First-principles data

## ordered PbSnSe₀.₅Te₀.₇₅S₀.₇₅ (#6)
HSE results
median energy of optical transitions: 2.053 eV

## Ge4SeTe3 (Pm)
HLE16 results
median energy of optical transitions: 1.744 eV

## ordered Cs₀.₅K₀.₅AsF₄ (#5)
GGA-PBEsol results
median energy of optical transitions: 10.74 eV
mixing energy relative to CsAsF₄ and KAsF₄ in the C2 structure: 0.276 meV atom⁻¹

## wurtzite BeSe
HSE results
median energy of optical transitions: 7.546 eV

## SrTi₃O₇ (#11)
evGW0@PBEsol results
median energy of optical transitions: 9.420 eV

## CsTl₃K₄S₄ (#6)
MN12-SX results
median energy of optical transitions: 4.960 eV

## La₂OSe₂ (#63)
GGA-PBEsol results
median energy of optical transitions: 4.974 eV

## La₂BiSbO₈ (#5)
GGA-PBEsol results
median energy of optical transitions: 7.254 eV
mixing energy relative to LaBiO₄ and LaSbO₄ in the C2/c structure: 5.662 meV atom⁻¹

## Au₂SiO₃ (#9)
HSE results
median energy of optical transitions: 7.618 eV

## YInCu₂Sn₂S₆ (#5)
HSE results
median energy of optical transitions: 4.966 eV

## TlCuTiSe3 (P21/m)
Hartree-Fock results
median energy of optical transitions: 10.11 eV

## Li₃VS₃Se (#160)
r²SCAN results
median energy of optical transitions: 5.005 eV

## Co₃RhAs₄S₄ (#146)
DSH results
remark: doubtful: the result may have an error that comes from the set-up or the analysis
median energy of optical transitions: 5.190 eV

## cubic KTaO₃, As replacing Ta (As_{Ta}), 12.5% As-doped
TASK results
median energy of optical transitions: 8.397 eV

## Ge6AsNO8F6 (R3)
rev-vdW-DF2 results
median energy of optical transitions: 6.633 eV
directionally averaged hole effective mass (harmonic mean): 2.372 mₑ

## ordered CaPb₂TeSe₁.₅S₀.₅ (#47)
r²SCAN results
median energy of optical transitions: 3.392 eV
mixing energy relative to Ca₂Pb₄Te₃Se₃ and Ca₂Pb₄Se₃S₃ in the Pmmm structure: 4.497 meV atom⁻¹

## Cu4Ge2Te3Se3 (P1)
r²SCAN results
median energy of optical transitions: 2.231 eV
mixing energy relative to Cu₂GeSe₃ and Cu₂GeTe₃ in the Cmc21 structure: 5.826 meV atom⁻¹

## Ag2CdSnTe3Se (Cm)
r²SCAN results
median energy of optical transitions: 3.029 eV

## beta-cristobalite-type GeO₂ (#122)
mBJ results
median energy of optical transitions: 13.78 eV

## β-Zn₂V₂O₇ (#12)
mBJ results
median energy of optical transitions: 5.949 eV

## LaCuS₂ (#166)
GW (G0W0@r2SCAN) results
median energy of optical transitions: 6.396 eV

## RhAsS (#198)
HLE17 results
median energy of optical transitions: 2.883 eV

## CsAsF₄ (#5)
GGA-PBEsol results
median energy of optical transitions: 11.31 eV

## MgYGaS4 (Imma), neutral S vacancy (next to 1 Ga, 1 Mg and 2 Y), 28-atom cell
r²SCAN results
median energy of optical transitions: 5.794 eV

## SrLaCuS₃ (#63)
GGA-PBEsol results
median energy of optical transitions: 5.256 eV
directionally averaged hole effective mass (harmonic mean): 0.739 mₑ

## ZnY2GeN4 (Fmm2)
mBJ results
median energy of optical transitions: 6.933 eV

## K₂Li₂TiSe₄ (#21)
r2SCANh results
median energy of optical transitions: 6.475 eV

## CsRbCa2As2 (P4mm)
DD-RSH-CAM results
median energy of optical transitions: 4.734 eV

## BeZnHg₃Te₅ (#6)
HSE results
median energy of optical transitions: 4.212 eV

## AlGaSeSTe (Cc)
MS-PBEl results
median energy of optical transitions: 5.674 eV

## monoclinic Ga₂S₃ (#9)
TPSS results
median energy of optical transitions: 6.018 eV

## Mg₄N₂HF (#74)
SCAN+rVV10 results
median energy of optical transitions: 7.229 eV